First-principles data

At the rev-vdW-DF2 level, SiH2F2 adsorbed on Si-terminated ZrSi2(021) (axes c < a < b) shows a shortest Si–Zr bond length between adsorbate and surface of 3.31 Å, a shortest H–Zr bond length between adsorbate and surface of 2.10 Å, a fluorine–silicon bond length in the adsorbate of 1.60 Å and a largest Si-H bond length inside the adsorbate of 1.52 Å.